DFT results

PET-OMAD-S (machine-learned potential) predicts that CaAg₂Ga (#166) has a single-crystal elastic constant C44 of 19.55 GPa, a Poisson's ratio (Voigt–Reuss–Hill average) of 0.289, an aggregate compressional wave velocity VP of 3.429 km/s, an isotropic aggregate VS of 1.869 km/s and a ΘD (elastic) of 226.1 K.
MACE-MPA-0 (machine-learned potential) predicts that Cu₂GaIn₃ (#115) has a single-crystal elastic constant C44 of 15.89 GPa, a Poisson's ratio (Voigt–Reuss–Hill average) of 0.354, an aggregate compressional wave velocity VP of 3.322 km/s, an isotropic aggregate VS of 1.580 km/s and a ΘD (elastic) of 192.7 K.
PBEsol+SOC gives MgHfAuZn (#216) a single-crystal elastic constant C44 of 71.98 GPa, a Poisson's ratio (Voigt–Reuss–Hill average) of 0.324, an aggregate compressional wave velocity VP of 4.031 km/s, an isotropic aggregate VS of 2.058 km/s and a ΘD (elastic) of 264.9 K.
SevenNet-l3i5 (machine-learned potential) gives Y6SbO12 (R-3) a single-crystal elastic constant C44 of 61.94 GPa, a Poisson's ratio (Voigt–Reuss–Hill average) of 0.310, an aggregate compressional wave velocity VP of 6.523 km/s, an isotropic aggregate VS of 3.422 km/s and a ΘD (elastic) of 472.3 K.
MACE-MPA-0 (machine-learned potential) gives Ti₂TaNbRu₄ (#123) a single-crystal elastic constant C44 of 60.45 GPa, a Poisson's ratio (Voigt–Reuss–Hill average) of 0.383, an aggregate compressional wave velocity VP of 5.167 km/s, an isotropic aggregate VS of 2.252 km/s and a ΘD (elastic) of 305.5 K.
SevenNet-l3i5 (machine-learned potential) predicts that TiMnPt₂ (#139) has a single-crystal elastic constant C44 of 74.25 GPa, a Poisson's ratio (Voigt–Reuss–Hill average) of 0.361, an aggregate compressional wave velocity VP of 4.262 km/s, an isotropic aggregate VS of 1.988 km/s and a ΘD (elastic) of 268.9 K.
PET-OMAD-S (machine-learned potential) predicts that CuGa₃Sb₂Te₂ (#115) has a single-crystal elastic constant C44 of 33.12 GPa, a Poisson's ratio (Voigt–Reuss–Hill average) of 0.292, an aggregate compressional wave velocity VP of 3.810 km/s, an isotropic aggregate VS of 2.063 km/s and a ΘD (elastic) of 226.5 K.
DFT-PBEsol gives CdO (#136) a single-crystal elastic constant C44 of 13.76 GPa and a Poisson's ratio (Voigt–Reuss–Hill average) of 0.430.